First-principles data

When I substituting for Se in RuAsSe (P21/c) (1 in 12) is calculated with BEEF-vdW, the theoretical widest gap near the Fermi level is 0.260 eV and the theoretical gap between filled and empty levels is 0.000 eV.
We ran MVS on a neutral vacant S site in cubic ordered ZnS0.25Se0.75 (No. 215) (32-atom cell) and found that its theoretical widest gap near the Fermi level is 2.728 eV and its theoretical gap between filled and empty levels is 2.728 eV.